Calculations on monoclinic N5 Nb2 Ta3 [Cm, no. 8] with MACE-MPA-0 (machine-learned potential) yield a lowest zone-centre optic mode frequency (negative when imaginary) of 128.5 1/cm. With PET-OMAD-S (machine-learned potential), we obtain for tetragonal Re2 Zn1 [I4/mmm, no. 139] a lowest zone-centre optic mode frequency (negative when imaginary) of 180.2 1/cm. Calculations on orthorhombic O5 Ta2 [Cmmm, no. 65] with DFT (PBE) yield a lowest zone-centre optic mode frequency (negative when imaginary) of -36.67 1/cm. With DFT (PBEsol), we obtain for cubic La1 Pt1 Sb1 [F-43m, no. 216] a lowest zone-centre optic mode frequency (negative when imaginary) of 92.48 1/cm. Calculations on tetragonal C1 N1 Nb1 Zr1 [P4/mmm, no. 123] (under biaxial strain of +3.6% in the (001) plane, other dimensions fixed) with DFT (PBEsol) yield a lowest zone-centre optic mode frequency (negative when imaginary) of 179.6 1/cm. Calculations on monoclinic Mo5 N6 Ti1 [C2/m, no. 12] with PET-OMAD-S (machine-learned potential) yield a lowest zone-centre optic mode frequency (negative when imaginary) of 148.7 1/cm. With DFT (PBEsol), we obtain for wurtzite AlN [P63mc] (+1.12% shear strain between [1-100] and [0001]) a lowest zone-centre optic mode frequency (negative when imaginary) of 235.5 1/cm, a direction-averaged optical dielectric constant of 4.564 and a static refractive index n(0) averaged over directions of 2.136. Experiment gives unstrained AlN (P63mc) an electronic permittivity of 4.6 and a refractive index of 2.15 (at 413.3 nm). With DFT (PBEsol), we obtain for wurtzite GaAs [P63mc] (+3.6% uniaxial strain along [0001], other dimensions held) a lowest zone-centre optic mode frequency (negative when imaginary) of 60.50 1/cm. Calculations on GeSi3 [R3m] (+3% biaxial strain in the (0001) plane) with DFT (PBE) yield a lowest zone-centre optic mode frequency (negative when imaginary) of 94.18 1/cm. Calculations on wurtzite SiGe [P63mc] (+1% uniaxial strain along [1-100]) with DFT (PBE) yield a lowest zone-centre optic mode frequency (negative when imaginary) of 69.38 1/cm. With DFT (PBEsol), we obtain for monoclinic N2 Sc1 Y1 [C2/m, no. 12] (-0.8% strain applied along the [100] axis) a lowest zone-centre optic mode frequency (negative when imaginary) of 99.67 1/cm. With PET-MAD-S 1.6 (machine-learned potential), we obtain for NaCl-type SrS (+2% strain applied along the [001] axis) a lowest zone-centre optic mode frequency (negative when imaginary) of 160.6 1/cm. With DFT (PBE), we obtain for hcp Cu a lowest zone-centre optic mode frequency (negative when imaginary) of 98.56 1/cm. With SevenNet-l3i5 (machine-learned potential), we obtain for monoclinic Co1 Ni1 Pd2 [Cm, no. 8] a lowest zone-centre optic mode frequency (negative when imaginary) of 93.95 1/cm. With DFT (PBEsol), we obtain for rhombohedral As1 Sb1 [R3m, no. 160] a lowest zone-centre optic mode frequency (negative when imaginary) of 116.8 1/cm. Calculations on cubic Co1 P1 Zr1 [F-43m, no. 216] with DFT (PBE) yield a lowest zone-centre optic mode frequency (negative when imaginary) of 257.2 1/cm. With SevenNet-l3i5 (machine-learned potential), we obtain for FeCo6 [Cmcm] a lowest zone-centre optic mode frequency (negative when imaginary) of -46.87 1/cm. Calculations on rhombohedral C3 N8 Si3 [R3, no. 146] with PET-OMat-S+D3(BJ) (machine-learned potential) yield a lowest zone-centre optic mode frequency (negative when imaginary) of 164.5 1/cm. Calculations on tetragonal B2 Co1 Fe1 [I-4m2, no. 119] with MACE-MPA-0 (machine-learned potential) yield a lowest zone-centre optic mode frequency (negative when imaginary) of 174.2 1/cm. Calculations on SnSi3O8 [C2/m] (+1% biaxial strain in the (010) plane) with DFT (PBEsol) yield a lowest zone-centre optic mode frequency (negative when imaginary) of 164.5 1/cm, a direction-averaged optical dielectric constant of 3.767 and a static refractive index n(0) averaged over directions of 1.941. With r2SCAN meta-GGA, we obtain for orthorhombic Ge1 O4 Sn1 [Cmmm, no. 65] (-1.2% strain applied along the [010] axis) a lowest zone-centre optic mode frequency (negative when imaginary) of 129.5 1/cm. With DFT (PBEsol), we obtain for TlScTe2 [R-3m] a lowest zone-centre optic mode frequency (negative when imaginary) of 49.02 1/cm. With r2SCAN meta-GGA, we obtain for Ti3C2Ge MAX phase (+1.5% isotropic strain within the (0001) plane) a lowest zone-centre optic mode frequency (negative when imaginary) of 82.77 1/cm. With SevenNet-l3i5 (machine-learned potential), we obtain for monoclinic Au1 Bi1 Se4 [P2/m, no. 10] a lowest zone-centre optic mode frequency (negative when imaginary) of 21.74 1/cm. With DFT (PBE), we obtain for Sc2AlN3 [Immm] a lowest zone-centre optic mode frequency (negative when imaginary) of 63.70 1/cm and a direction-averaged optical dielectric constant of 9.060. With PET-OMAD-S (machine-learned potential), we obtain for cubic Li2 O1 [Pn-3m, no. 224] a lowest zone-centre optic mode frequency (negative when imaginary) of -85.17 1/cm. With optB86b-vdW, we obtain for antiperovskite Ca3SnO a lowest zone-centre optic mode frequency (negative when imaginary) of 115.2 1/cm. With MACE-MPA-0 (machine-learned potential), we obtain for SnS [P-6m2] a lowest zone-centre optic mode frequency (negative when imaginary) of -155.3 1/cm. With r2SCAN meta-GGA, we obtain for ZrNbN2 [P4/mmm] (+2.4% biaxial strain in the (001) plane) a lowest zone-centre optic mode frequency (negative when imaginary) of 134.9 1/cm. With DFT (PBEsol), we obtain for Ba2ZrTiO6 [Fm-3m] a lowest zone-centre optic mode frequency (negative when imaginary) of 112.7 1/cm, a direction-averaged optical dielectric constant of 5.684, a static refractive index n(0) averaged over directions of 2.384 and a birefringence (ne − no) of 0.000. Calculations on fluorite-type NiSi2 (-4.5% [001] uniaxial strain, lateral dimensions fixed) with GFN1-xTB (tight binding) yield a lowest zone-centre optic mode frequency (negative when imaginary) of 192.2 1/cm. With PET-MAD-S 1.6+D3(BJ) (machine-learned potential), we obtain for trigonal In4 S1 Se2 Te1 [P3m1, no. 156] a lowest zone-centre optic mode frequency (negative when imaginary) of 19.42 1/cm.